First-principles data

At the DFT (PBEsol) level, NiYGe2 [Cmcm] shows a theoretical VBM–CBM gap of 0.00 eV. According to GAM, C12H4F4Cl2Se2 [P-1] (-1.5% [010] uniaxial strain, lateral dimensions fixed) has a theoretical VBM–CBM gap of 1.65 eV. According to DFT-LDA, La2Te2S [R-3m] (+3% biaxial strain in the (0001) plane) has a theoretical VBM–CBM gap of 1.19 eV. At the r2SCAN meta-GGA level, a nanosheet of ordered W0.5Mo0.5S1.5Te0.5 shows a theoretical VBM–CBM gap of 1.42 eV. At the HSE06 hybrid DFT level, ordered Mg0.5Hg0.5Te [Pmn21] (+0.75% strain applied along the [010] axis) shows a theoretical VBM–CBM gap of 1.30 eV. At the r²SCAN+D3(BJ) level, In2Ga2SSe3 [Pm] (-2.4% biaxial strain in the (001) plane) shows a theoretical VBM–CBM gap of 1.56 eV. According to HSE03, Sn2SrSe3 [Immm] (+2.4% strain applied along the [010] axis) has a theoretical VBM–CBM gap of 0.87 eV. At the DFT-LDA level, ordered MgSn0.75Ge0.25As2 [P1] (-1% strain applied along the [001] axis) shows a theoretical VBM–CBM gap of 0.55 eV. At the DFT (PBEsol) level, Fe10Si [C2/m] (ferromagnetically ordered) shows a theoretical VBM–CBM gap of 0.00 eV. At the GW (G0W0 from r²SCAN) level, ordered Si0.5Ge0.5 [P-6m2] (+1.5% biaxial strain in (10-10), no Poisson relaxation) shows a theoretical VBM–CBM gap of 0.92 eV. In experiments on Si0.5Ge0.5 (alloy, amorphous), the optical gap is 1.43 eV (film, hydrogenated a-Si,Ge:H, about 50 at.% Ge, magnetron sputtered, Tauc plot). At the r²SCANh level, W3Se3S2Te [Cm] shows a theoretical VBM–CBM gap of 1.40 eV. According to HSE06+D3, IF5 [Cmc21] (ε_biax = +1% in the (001) plane) has a theoretical VBM–CBM gap of 6.56 eV.